Calculated properties

KTlBr4 in P212121, No. 19
functional: r2SCAN+rVV10
calculated band-gap energy: 1.9 eV

(CH3Cl)2(Cl2) in P21/c, No. 14
functional: HSE06
calculated band-gap energy: 4.5 eV

CuGaVO5 in Pnma, No. 62
functional: r2SCANh
calculated band-gap energy: 3.0 eV

Ba2BiGaO6 in Fm-3m
functional: HSE06
calculated band-gap energy: 0.3 eV

MgHfS2 in P63/mmc, No. 194
functional: HSE06 with spin-orbit coupling
calculated band-gap energy: 0.7 eV

Y6Fe3Ni in Cm, No. 8
functional: r²SCAN
calculated band-gap energy: 0.0 eV

chromium(III) sulfide (Cr2S3) in R-3c, No. 167
functional: HSE06
calculated band-gap energy: 1.5 eV
measured: Cr2S3 (phase not stated): band gap 0.9 eV (n-type)

AgGa2As in Cmc21
functional: r2SCAN+rVV10
calculated band-gap energy: 0.0 eV

GeMo2N4 in Fdd2, No. 43
functional: r²SCAN
calculated band-gap energy: 0.0 eV

V4MnFe2 in I4/mmm, No. 139
functional: r²SCAN
calculated band-gap energy: 0.0 eV

Y2PtZrO6 in C2/m
functional: r²SCAN
calculated band-gap energy: 1.7 eV

TiTl2 in R-3m, No. 166
functional: optB86b-vdW
calculated band-gap energy: 0.0 eV

MnGaVO4(AsO4) in P1
functional: HSE06
calculated band-gap energy: 3.5 eV

Rh3IrW2O12 in Cmm2, No. 35
functional: r2SCANh
calculated band-gap energy: 0.6 eV

BiAlO3 in Pbam, No. 55
functional: HSE06
calculated band-gap energy: 3.1 eV

SrGa2GeN4 in Cc, No. 9
functional: r²SCAN
calculated band-gap energy: 2.0 eV